First-principles data

We ran GGA-PBEsol on the (11-20) surface of Mg₃Au₂Ag₂ [No. 166] (9.2-Å-thick slab) and found that its work function is 4.20 eV.

When Hf substituting for Y in a sheet of Y2CI2 (1 in 14) is calculated with HSE06 hybrid DFT (remark: doubtful), the net μ_spin per cell is 0.500 Bohr magnetons and the maximum spin magnetic moment on a single atom is 0.030 Bohr magnetons.

When Mn₃Pt [No. 221] is calculated with WC, the net spin moment is 0.45 μB/atom.

When Zr4Cd2O [P-1] is calculated with SevenNet-0 (machine-learned potential) (remark: doubtful: it relaxed to a cell whose proportions differ from the given one's by over 8%), the cell volume per atom is 20.5 Å³ per atom.

When the (100) surface of bismuth indate [No. 33] (6.0-Å-thick slab) is calculated with PBEsol+D3, the VBM depth below vacuum is 6.09 eV.

When a film, in (110) orientation, of TiNb (~10 Å thick, outermost Nb replaced by Ga) is calculated with DFT-LDA, the computed E_gap is 0.00 eV.

When Mg-site In in ordered Mg₀.₂₅Cd₀.₇₅S [No. 156] (1-in-4 replacement) is calculated with r2SCAN meta-GGA, the lattice constant a is 4.159 Å, the c-axis length is 13.48 Å, the ⟨d⟩ from the doped site to its 4 NNs is 2.601 Å and the atomic volume change ΔΩ/Ω_0 is 1.804 %.

When a neutral O interstitial in Cd₆SnO₈ [No. 225] (30-site supercell) is calculated with r2SCAN meta-GGA, the net μ_spin per cell is 0.000 Bohr magnetons and the maximum spin magnetic moment on a single atom is 0.000 Bohr magnetons.